Crystal & Symmetry & Method & Atomic volume [Å^3/atom] \\
\hline
Ta$_2$PdNiSi$_4$ & #6 & MACE-MPA-0 (machine-learned potential) & 14.6 \\
Mg$_2$TeSe & #123 & DFT (r2SCAN) & 23.5 \\
Ti$_6$Ga$_2$O & #225 & MACE-MPA-0 (machine-learned potential) & 15.1 \\
yttrium monosilicide (YSi) & #63 & DFT (r2SCAN) & 21.8 \\